Calculated properties

crystal	symmetry	case	method	remark	surface formation energy [J m⁻²]
WP	I41md	(110) surface, 6.8 Å film	WC	doubtful: it includes the strain energy of another functional's geometry	2.08